Computed values

Formula  Symmetry  System  measured  Method  Remark  Result
As1 Bi1 La2  Fd-3m, No. 227  -  -  r²SCAN  -  density 7.043 g/cm³; mean distance to the nearest neighbour 3.173 Å; lattice constant a 12.84 Å
Hg4 Mg1 Te8 Zn3  P3m1, No. 156  -  -  r²SCAN  -  hole mass (harmonic mean over directions) 0.120 m_e
CuPtF6  P-31c  -  -  DFT-LDA  -  magnetic moment 0.12 μB per atom
Al2 C1 Cr5 N2  R-3m, No. 166  ferromagnetic (11-20) planes stacked antiferromagnetically  -  DFT-LDA  -  density of states within about 0.4 eV of the Fermi level 0.927 states/eV per atom; largest spin moment on one atom 1.839 μB
C3H6N8  P-1, No. 2  +2% equibiaxial strain in (001)  -  HSE06+D3(BJ)  -  calculated smallest direct gap 5.380 eV
Au1 In3 P2 Te2  P-4m2, No. 115  -  -  GGA-PBEsol  -  volume 28.9 Å³ per atom
Ti3VTe6  R-3  -  -  HISS  -  magnetic moment 0.50 μB per atom
Nb1 Ta1 Zr1  P3m1, No. 156  -  -  GGA-PBEsol  doubtful: two programs disagree under PBEsol  refractive index at 589 nm 2.214
Ba2 Mn1 O6 Te1  P4/mmm, No. 123  P4/mmm chemical order, 33% hetero-pairs  -  r²SCAN  -  density 6.626 g/cm³; mean distance to the nearest neighbour 2.169 Å
Bi2 O10 S3  C2/c, No. 15  -  -  GGA-PBEsol  -  volume 13.7 Å³ per atom
MgCd2HgSTe3  Pm  -  -  M06-2X  -  calculated smallest direct gap 2.975 eV
Ge1 Hf2 Si1 V2  I4mm, No. 107  -  -  GGA-PBEsol  -  volume 15.9 Å³ per atom
Hf3 S1 Se1 Te4  P3m1, No. 156  under 8 GPa  -  DFT-LDA  -  density of states within about 0.2 eV of the Fermi level 0.300 states/eV per atom
B4 Fe2 Zr1  Immm, No. 71  -  -  r²SCAN  -  density of states within about 0.2 eV of the Fermi level 0.587 states/eV per atom; spin polarisation near the Fermi level -61.21 %; largest spin moment on one atom 1.670 μB
rock-salt PbPo  -  -  -  r²SCAN  -  formation energy -0.36 eV per atom
Hg1 K4 P2  R-3m, No. 166  -  -  MS2  doubtful: it includes the strain energy of another functional's geometry  formation energy -0.41 eV per atom
Ti2Pt2InSb  I-42d  +2.4% biaxial strain in the (001) plane, other dimensions held  -  r²SCAN  -  hole mass (harmonic mean over directions) 0.799 m_e; energy relative to the unstrained cell 21.27 meV/atom; mean in-plane stress, positive in tension 6.962 GPa
Ir1 Ti4 Zr1  C2/m, No. 12  -  -  BEEF-vdW  -  density of states within about 0.2 eV of the Fermi level 1.252 states/eV per atom
Ca2LaPt2PdGa3  Amm2  at 3 GPa  -  GGA-PBEsol  -  density of states within about 0.2 eV of the Fermi level 0.575 states/eV per atom
HfGe  P63/mmc  -  -  GGA-PBEsol  doubtful: two programs disagree under PBEsol  volume 20.3 Å³ per atom
CuAu-ordered CuInS2  -  (001) plane strained biaxially by +1.6%, remaining dimensions unchanged  unstrained CuInS2 (chalcopyrite, I-42d): band gap 1.5 eV  GW (G0W0 from HSE06)  -  calculated band gap 0.90 eV
C4H4I2ZnN2  C2/c, No. 15  -  -  HSE06+D3(BJ)  -  calculated smallest direct gap 2.749 eV
K2SnI6  P4/mnc  -  -  PET-OMat-S (machine-learned potential)  -  energy relative to the Fm-3m structure -19.93 meV/atom
Ba1 Mg1 O1 Sb2 Sr2  I4mm, No. 107  -  -  HSE  -  calculated band gap 1.42 eV